LDA gives P42/nmc tetragonal HfO₂ containing 3.12% magnesium and 3.12% molybdenum on the metal sites (fully relaxed Hf₃₀MgMoO₆₄ supercell, one special quasi-random structure) (remark: the same calculation in r2SCAN+rVV10 missed its lab check; the cell is held, and may deform if free) a mean static k value at fixed strain of 50.3, a lowest principal static κ at fixed strain of 19.7, an intermediate principal component of the static permittivity tensor (clamped) of 58.4 and a largest eigenvalue of the static dielectric tensor at fixed strain of 72.8. PBEsol gives P21/c Hf₀.₅Zr₀.₅O₂ co-doped with 6.25% Sc on the cation sublattice and 3.12% Cl on the anion sublattice (fully relaxed Hf₁₅Zr₁₅Sc₂O₆₂Cl₂ supercell, one special quasi-random structure) a mean static k value at fixed strain of 20.1, a lowest principal static κ at fixed strain of 16.7, an intermediate principal component of the static permittivity tensor (clamped) of 21.1 and a largest eigenvalue of the static dielectric tensor at fixed strain of 22.5. r2SCAN+rVV10 with PBEsol's Born charges and ε∞ gives C-alloyed CaTiO₃ perovskite with 1 C on the Ti sublattice per 8 formula units (stress-free, space group P1, pseudocubic axes a ≤ b ≤ c, single domain at 0 K and fixed strain) (remark: this method missed its lab check; the cell is polar, so this may be a frozen ferroelectric's response; r2SCAN+rVV10 overestimates undoped CaTiO3's permittivity) an average static permittivity ⟨εs⟩ of 84.6, an εa(0) of 72.8, a static dielectric tensor component εbb of 90.3 and a static permittivity parallel to the c axis of 90.7. LDA predicts that La-W co-doped m-Hf₀.₅Zr₀.₅O₂ (P21/c), 6.25 cat% La and 3.12 cat% W (fully relaxed Zr₁₅Hf₁₄La₂WO₆₄ supercell, one special quasi-random structure) has a mean static k value at fixed strain of 19.9, a lowest principal static κ at fixed strain of 16.0, an intermediate principal component of the static permittivity tensor (clamped) of 20.8 and a largest eigenvalue of the static dielectric tensor at fixed strain of 22.9. r2SCAN+rVV10 predicts that Hf₀.₅Zr₀.₅O₂:Na (6.25 cat%) in the monoclinic P21/c phase with compensating V_O on 4.69% of sites (fully relaxed Hf₁₅Zr₁₅Na₂O₆₁ supercell, one special quasi-random structure) has a mean static k value at fixed strain of 17.5, a lowest principal static κ at fixed strain of 15.0, an intermediate principal component of the static permittivity tensor (clamped) of 18.4 and a largest eigenvalue of the static dielectric tensor at fixed strain of 19.2. r2SCAN+rVV10 predicts that P42/nmc tetragonal ZrO₂, Ca on 6.25% of cation sites, compensating O vacancies on 3.12% of O sites (epitaxial constraint: polar phase (001), biaxial strain +2%, orientation of lowest energy for this phase, 1 SQS, Zr₃₀Ca₂O₆₂) (remark: this method missed its lab check; the tetragonal cell is distorted, and is tetragonal only on average) has a mean static k value at fixed strain of 34.1, a clamped out-of-plane static dielectric constant with the c axis lying in the film plane of 34.4, a lowest principal static κ at fixed strain of 29.0, an intermediate principal component of the static permittivity tensor (clamped) of 31.9 and a largest eigenvalue of the static dielectric tensor at fixed strain of 41.4. PBEsol predicts that perovskite CaTiO3 with 4 Na for Ca and 4 Nb for Ti in 8 formula units (one quasi-random cell, stress-free, space group P1, pseudocubic axes a ≤ b ≤ c, single domain at 0 K and fixed strain) (remark: the same calculation in r2SCAN+rVV10 missed its lab check; the perovskite cell's tilts and polarity may come from its cation order; the cell is polar, so this may be a frozen ferroelectric's response; r2SCAN+rVV10 overestimates undoped CaTiO3's permittivity) has an average static permittivity ⟨εs⟩ of 135, an εa(0) of 189, a static dielectric tensor component εbb of 125 and a static permittivity parallel to the c axis of 93.3. r2SCAN+rVV10 gives P21/c Hf₀.₅Zr₀.₅O₂ co-doped with 3.12% Sc on the cation sublattice and 1.56% F on the anion sublattice (fully relaxed Zr₁₆Hf₁₅ScO₆₃F supercell, one special quasi-random structure) a mean static k value at fixed strain of 18.3, a lowest principal static κ at fixed strain of 15.1, an intermediate principal component of the static permittivity tensor (clamped) of 19.2 and a largest eigenvalue of the static dielectric tensor at fixed strain of 20.7. LDA predicts that perovskite-type BaTiO₃ in which lanthanum replaces 1 of the barium atoms and gallium replaces 1 of the titanium atoms in 8 formula units (one special quasirandom structure, stress-free geometry, space group R3m, pseudocubic a ≤ b ≤ c, mechanically clamped single domain at 0 K) (remark: the same calculation in r2SCAN+rVV10 missed its lab check; the cell is polar, so this may be a frozen ferroelectric's response) has an average static permittivity ⟨εs⟩ of 150, an εa(0) of 150, a static dielectric tensor component εbb of 150 and a static permittivity parallel to the c axis of 150. HSE06 predicts that polar orthorhombic (Pca21) HfO2 with Ba on 6.25% of the cation sites and Nb on 12.5% of the cation sites (stress-free, one quasi-random Hf26Nb4Ba2O64 cell) has a mean static k value at fixed strain of 26.5, a static relative permittivity εr along the long axis a at constant strain of 22.8, a static dielectric constant along b at fixed strain of 29.7 and a polar-axis (c) static dielectric constant, strain-clamped of 26.9. r2SCAN predicts that polar orthorhombic ZrO₂ (space group Pca2_1) with 6.25% of the cations replaced by Y and 3.12% by Mo (fully relaxed Zr₂₉Y₂MoO₆₄ supercell, one special quasi-random structure) has a mean static k value at fixed strain of 28.0, a static relative permittivity εr along the long axis a at constant strain of 22.5, a static dielectric constant along b at fixed strain of 30.4 and a polar-axis (c) static dielectric constant, strain-clamped of 31.1. r2SCAN+rVV10 gives Si-doped tetragonal Hf₀.₂₅Zr₀.₇₅O₂ (P42/nmc) with 6.25% of the cation sites substituted (fully relaxed Zr₂₃Hf₇Si₂O₆₄ supercell, one special quasi-random structure) (remark: this method missed its lab check; the tetragonal cell is distorted, and is tetragonal only on average) a mean static k value at fixed strain of 46.8, a lowest principal static κ at fixed strain of 19.6, an intermediate principal component of the static permittivity tensor (clamped) of 51.1 and a largest eigenvalue of the static dielectric tensor at fixed strain of 69.7. PBEsol gives tetragonal (P42/nmc) HfO₂ co-doped with Y on 6.25% and Ce on 3.12% of the cation sites, with compensating vacancies on 1.56% of the O sites (fully relaxed Hf₂₉Y₂CeO₆₃ supercell, one special quasi-random structure) (remark: the same calculation in r2SCAN+rVV10 missed its lab check; the tetragonal cell is distorted, and is tetragonal only on average; linear only in small fields) a mean static k value at fixed strain of 38.1, a lowest principal static κ at fixed strain of 23.1, an intermediate principal component of the static permittivity tensor (clamped) of 39.7 and a largest eigenvalue of the static dielectric tensor at fixed strain of 51.6. LDA gives P42/nmc tetragonal Hf₀.₅Zr₀.₅O₂, Pr on 6.25% of cation sites, compensating O vacancies on 1.56% of O sites (fully relaxed Hf₁₅Zr₁₅Pr₂O₆₃ supercell, one special quasi-random structure) (remark: the same calculation in r2SCAN+rVV10 missed its lab check; the tetragonal cell is distorted, and is tetragonal only on average) a mean static k value at fixed strain of 42.7, a lowest principal static κ at fixed strain of 23.5, an intermediate principal component of the static permittivity tensor (clamped) of 45.2 and a largest eigenvalue of the static dielectric tensor at fixed strain of 59.4. r2SCAN gives HfO₂:Lu (6.25 cat%) in the monoclinic P21/c phase with compensating V_O on 1.56% of sites (epitaxial constraint: polar phase (001), biaxial strain -2%, orientation of lowest energy for this phase, 1 SQS, Hf₃₀Lu₂O₆₃) (remark: not checked against measurements) a mean static k value at fixed strain of 16.5, an out-of-plane static dielectric constant (constant strain, long axis parallel to the film normal, twofold axis perpendicular to it) of 14.6, an average high-frequency dielectric constant ε∞ of 4.53, a lowest principal static κ at fixed strain of 14.1, an intermediate principal component of the static permittivity tensor (clamped) of 17.5 and a largest eigenvalue of the static dielectric tensor at fixed strain of 18.1. r2SCAN predicts that P42/nmc tetragonal ZrO₂ containing 6.25% calcium and 12.5% tantalum on the metal sites (fully relaxed Zr₂₆Ta₄Ca₂O₆₄ supercell, one special quasi-random structure) (remark: the same calculation in r2SCAN+rVV10 missed its lab check; the tetragonal cell is distorted, and is tetragonal only on average; the cell is held, and may deform if free; linear only in small fields; functionals disagree widely) has a mean static k value at fixed strain of 45.2, a lowest principal static κ at fixed strain of 19.0, an intermediate principal component of the static permittivity tensor (clamped) of 44.5 and a largest eigenvalue of the static dielectric tensor at fixed strain of 72.2. r2SCAN+rVV10 gives P42/nmc tetragonal Hf₀.₂₅Zr₀.₇₅O₂, Ga on 6.25% of cation sites, compensating O vacancies on 1.56% of O sites (fully relaxed Zr₂₃Hf₇Ga₂O₆₃ supercell, one special quasi-random structure) (remark: this method missed its lab check) a mean static k value at fixed strain of 47.3, a lowest principal static κ at fixed strain of 18.8, an intermediate principal component of the static permittivity tensor (clamped) of 52.1 and a largest eigenvalue of the static dielectric tensor at fixed strain of 70.9. r2SCAN gives polar orthorhombic ZrO₂ (space group Pca2_1) with 6.25% of the cations replaced by Zn and 6.25% by Mo (fully relaxed Zr₂₈Zn₂Mo₂O₆₄ supercell, one special quasi-random structure) a mean static k value at fixed strain of 30.7, a static relative permittivity εr along the long axis a at constant strain of 22.8, a static dielectric constant along b at fixed strain of 32.9 and a polar-axis (c) static dielectric constant, strain-clamped of 36.5. PBEsol predicts that a perovskite SrZrO₃ supercell of 8 formula units with 1 Zr replaced by Ca and 1 O removed (minimum-energy configuration among those sampled, fully optimized, P1 symmetry, a ≤ b ≤ c in pseudocubic notation, monodomain, clamped-cell response at 0 K) (remark: the same calculation in r2SCAN+rVV10 missed its lab check; a very soft mode makes the permittivity uncertain along one axis; the cell is polar, so this may be a frozen ferroelectric's response) has an average static permittivity ⟨εs⟩ of 39.6, an εa(0) of 45.2, a static dielectric tensor component εbb of 40.3 and a static permittivity parallel to the c axis of 33.2. r2SCAN gives tin-doped Hf₀.₅Zr₀.₅O₂, monoclinic P21/c polymorph, 6.25% cation-site doping (epitaxial constraint: polar phase (111), biaxial strain +2%, orientation of lowest energy for this phase, 1 SQS, Hf₁₅Zr₁₅Sn₂O₆₄) (remark: not checked against measurements) a mean static k value at fixed strain of 19.8, a strain-clamped static relative permittivity normal to the film, long axis at about 55° and twofold axis at about 55° to the normal, which lies in the obtuse angle of 20.5, an average high-frequency dielectric constant ε∞ of 4.83, a lowest principal static κ at fixed strain of 16.6, an intermediate principal component of the static permittivity tensor (clamped) of 20.9 and a largest eigenvalue of the static dielectric tensor at fixed strain of 22.0. r2SCAN gives m-HfO₂ (space group P21/c) with La on 12.5% of the cations and 3.12% of the O sites vacant for charge compensation, dopants filling successive adjacent cation planes perpendicular to the polar phase's a axis (σ = 0, Hf₂₈La₄O₆₂ supercell) a mean static k value at fixed strain of 19.6, a lowest principal static κ at fixed strain of 16.2, an intermediate principal component of the static permittivity tensor (clamped) of 20.4 and a largest eigenvalue of the static dielectric tensor at fixed strain of 22.3. LDA gives monoclinic (P21/c) HfO2 with Al on 6.25% of the cation sites and H on 3.12% of the anion sites (stress-free, one quasi-random Hf30Al2O62H2 cell) a mean static k value at fixed strain of 17.1, a lowest principal static κ at fixed strain of 14.1, an intermediate principal component of the static permittivity tensor (clamped) of 17.6 and a largest eigenvalue of the static dielectric tensor at fixed strain of 19.6. LDA gives lanthanum-doped tetragonal HfO₂ (P42/nmc) with a dopant cation fraction of 6.25%, compensating oxygen vacancies at a site fraction of 1.56% and the dopants filling neighboring cation planes one by one along the polar phase's c direction (σ = 0, Hf₃₀La₂O₆₃ supercell) (remark: the same calculation in r2SCAN+rVV10 missed its lab check; the tetragonal cell is distorted, and is tetragonal only on average; linear only in small fields) a mean static k value at fixed strain of 41.5, a lowest principal static κ at fixed strain of 24.7, an intermediate principal component of the static permittivity tensor (clamped) of 27.4 and a largest eigenvalue of the static dielectric tensor at fixed strain of 72.3. r2SCAN gives Gd/F co-substituted polar orthorhombic HfO₂, Gd at 12.5% of the cation sublattice and F at 6.25% of the anion sublattice (fully relaxed Hf₂₈Gd₄O₆₀F₄ supercell, one special quasi-random structure) a mean static k value at fixed strain of 21.2, a static relative permittivity εr along the long axis a at constant strain of 19.1, a static dielectric constant along b at fixed strain of 22.3 and a polar-axis (c) static dielectric constant, strain-clamped of 22.3. r2SCAN+rVV10 gives tetragonal Hf₀.₅Zr₀.₅O₂ (P42/nmc) doped with nitrogen on 3.12% of the anion sites, charge-balanced by oxygen vacancies on 1.56% of the O sites (epitaxial constraint: polar phase (111), biaxial strain -2%, orientation of lowest energy for this phase, 1 SQS, Hf₁₆Zr₁₆O₆₁N₂) (remark: this method missed its lab check; the tetragonal cell is distorted, and is tetragonal only on average; linear only in small fields; functionals disagree widely) a mean static k value at fixed strain of 38.2, a clamped out-of-plane static dielectric constant, with the fourfold axis tilted about 55° from the normal of 49.7, a lowest principal static κ at fixed strain of 19.3, an intermediate principal component of the static permittivity tensor (clamped) of 34.6 and a largest eigenvalue of the static dielectric tensor at fixed strain of 60.6.